Relaxed structures from a DFT study of the aqueous cleavage of the Si-O bond of Si(OSiH3)(CH3)2-OSiH3 (a cluster model of a low-k organosilicate) by H3PO4 with H3O⁺; 3 further explicit waters, its parts already together

They can include metastable forms and fragments. Learned potentials proposed many of the starting structures.

The reactants' complex (2 C, 24 H, 10 O, 1 P and 3 Si atoms, charge +1, singlet), relaxed in B3LYP-D4 in a continuum of water:
40
pbc="F F F"
C -2.346 3.273 1.586
Si -1.492 1.642 1.435
C -1.888 0.422 2.762
O 0.162 1.877 1.42
Si 1.175 3.16 1.078
O -1.837 0.977 -0.053
Si -3.061 0.067 -0.711
O 1.57 -0.363 1.949
P 1.746 -1.22 0.644
O 2.751 -2.287 0.919
O 0.31 -1.739 0.294
O 2.218 -0.301 -0.531
O 0.307 0.862 -1.844
O -0.087 -1.824 -2.278
O 2.158 -3.227 -2.938
O 3.238 -4.024 -0.838
H -3.439 3.13 1.551
H -2.066 3.95 0.762
H -2.095 3.761 2.541
H -1.341 -0.521 2.608
H -2.967 0.199 2.769
H -1.616 0.827 3.751
H 0.838 3.718 -0.251
H 1.014 4.203 2.116
H 2.553 2.628 1.087
H -2.991 -1.319 -0.195
H -4.369 0.665 -0.352
H -2.876 0.077 -2.178
H 1.025 0.463 1.829
H 3.039 -3.326 -0.09
H -0.935 -2.122 -2.642
H -0.437 1.057 -1.232
H 0.479 1.677 -2.342
H 1.502 0.219 -1.029
H -0.04 -0.853 -2.428
H 0.101 -1.849 -0.691
H 1.344 -2.694 -2.747
H 2.758 -2.633 -3.418
H 2.827 -4.868 -0.578
H 2.77 -3.686 -1.733

The products' complex (2 C, 24 H, 10 O, 1 P and 3 Si atoms, charge +1, singlet), relaxed in B3LYP-D4 in a continuum of water:
40
pbc="F F F"
C -2.56 -0.287 2.918
Si -0.957 -0.2 2.003
C 0.485 -0.948 2.867
O -0.633 1.342 1.559
Si -1.261 2.778 1.057
O 2.092 0.641 -0.178
Si 2.706 1.823 0.806
O -1.905 0.365 -1.343
P -1.982 -1.073 -0.746
O -3.506 -1.272 -0.387
O -1.566 -2.177 -1.649
O -1.149 -1.087 0.571
O 0.391 1.139 -2.197
O 1.349 -0.634 -4.037
O 2.265 -2.036 -0.267
O 0.875 -2.569 -2.306
H -2.82 -1.333 3.148
H -2.489 0.269 3.867
H -3.379 0.15 2.324
H 0.671 -0.422 3.818
H 0.286 -2.008 3.091
H 1.394 -0.883 2.252
H -0.748 3.104 -0.291
H -0.844 3.833 2.011
H -2.742 2.702 1.023
H 2.759 1.297 2.188
H 4.084 2.177 0.377
H 1.863 3.04 0.746
H -0.105 -2.431 -2.046
H -3.933 -0.561 0.124
H -0.995 0.674 -1.693
H 0.722 0.581 -2.945
H 0.383 2.056 -2.516
H 1.468 0.883 -0.911
H 2.283 -0.513 -4.277
H 0.876 -0.73 -4.881
H 1.857 -2.408 0.53
H 2.222 -1.049 -0.154
H 1.449 -2.363 -1.457
H 1.091 -1.869 -2.997

An intermediate (2 C, 24 H, 10 O, 1 P and 3 Si atoms, charge +1, singlet), relaxed in B3LYP-D4 in a continuum of water:
40
pbc="F F F"
C -1.343 0.16 0.461
Si 0.186 -0.488 -0.382
C 1.315 0.569 -1.414
O 0.363 -2.135 -0.471
Si 1.2 -3.333 0.28
O -1.008 -0.821 -2.05
Si -1.422 -2.332 -2.641
O 0.718 0.369 3.425
P 1.708 0.463 2.237
O 3.13 -0.054 2.665
O 1.304 -0.438 1.095
O 1.869 1.949 1.873
O -2.027 1.404 -2.895
O -0.099 3.337 1.247
O -0.591 3.328 -1.462
O -0.824 -1.646 3.563
H -2.018 -0.688 0.662
H -1.133 0.661 1.415
H -1.881 0.863 -0.19
H 2.226 -0.011 -1.637
H 1.625 1.46 -0.848
H 0.868 0.889 -2.364
H 0.879 -4.591 -0.434
H 0.791 -3.466 1.7
H 2.661 -3.091 0.212
H -2.36 -2.079 -3.762
H -0.229 -3.039 -3.151
H -2.105 -3.133 -1.603
H 0.116 -0.471 3.481
H 3.536 0.392 3.429
H 0.29 3.297 -1.87
H -1.539 2.112 -2.41
H -1.866 1.579 -3.835
H -1.424 0.019 -2.441
H -0.289 3.3 0.275
H -0.899 2.997 1.68
H -0.341 -2.474 3.398
H -0.93 4.212 -1.679
H 1.011 2.519 1.607
H -1.468 -1.586 2.838

The products' complex (2 C, 24 H, 10 O, 1 P and 3 Si atoms, charge +1, singlet), relaxed in B3LYP-D4 in a continuum of water:
40
pbc="F F F"
C -1.568 0.076 -1.054
Si -0.513 -0.362 0.389
C -1.1 -1.727 1.471
O 1.064 -0.598 -0.032
Si 2.113 -0.292 -1.28
O -0.223 -3.221 -1.915
Si 0.853 -4.229 -1.175
O -0.305 3.326 2.36
P 0.499 2.17 1.756
O 1.509 1.728 2.824
O 1.286 2.595 0.487
O -0.465 1.016 1.392
O -1.635 4.67 0.741
O -2.834 -3.392 -1.207
O -0.085 3.749 -1.371
O 2.551 -0.549 2.514
H -1.191 0.98 -1.557
H -1.591 -0.748 -1.783
H -2.599 0.271 -0.717
H -2.091 -1.483 1.884
H -0.401 -1.885 2.308
H -1.185 -2.666 0.905
H 3.326 0.337 -0.712
H 2.475 -1.573 -1.924
H 1.476 0.608 -2.267
H 0.23 -5.55 -0.897
H 1.348 -3.669 0.108
H 1.999 -4.402 -2.097
H -0.886 3.925 1.696
H 1.975 0.797 2.715
H 0.762 3.023 -0.278
H -1.541 5.626 0.879
H -3.088 -2.705 -0.571
H -1.18 4.473 -0.112
H -1.176 -3.256 -1.644
H -3.426 -3.257 -1.964
H -0.498 3.144 -2.01
H 0.418 4.388 -1.902
H 3.512 -0.505 2.384
H 2.186 -0.837 1.655

The reactants' complex (2 C, 24 H, 10 O, 1 P and 3 Si atoms, charge +1, singlet), relaxed in B3LYP-D4 in a continuum of water:
40
pbc="F F F"
C -2.396 3.04 1.048
Si -0.986 1.95 0.555
C 0.657 2.781 0.49
O -0.879 0.668 1.614
Si -1.815 -0.649 2.005
O -1.311 1.289 -0.945
Si -2.661 0.927 -1.846
O 2.456 -1.456 2.058
P 2.151 -1.668 0.573
O 3.07 -2.824 0.117
O 0.655 -2.049 0.398
O 2.457 -0.364 -0.206
O 0.934 0.259 -2.15
O 0.047 -2.325 -2.088
O 1.481 0.591 3.096
O 2.349 -3.875 -2.07
H -3.346 2.482 1.084
H -2.511 3.872 0.333
H -2.216 3.469 2.047
H 0.646 3.583 -0.266
H 1.455 2.068 0.233
H 0.895 3.232 1.466
H -2.198 -1.388 0.783
H -1.03 -1.5 2.921
H -3.045 -0.177 2.688
H -3.728 0.407 -0.959
H -3.137 2.146 -2.539
H -2.264 -0.1 -2.833
H 2.052 -0.592 2.523
H 2.824 -3.266 -0.798
H -0.863 -2.507 -2.371
H 0.164 0.751 -1.781
H 1.325 0.822 -2.837
H 1.857 -0.1 -1.002
H 0.261 -1.409 -2.381
H 0.325 -2.189 -0.561
H 1.267 0.464 4.035
H 0.618 0.705 2.637
H 1.503 -3.405 -2.257
H 2.937 -3.663 -2.813
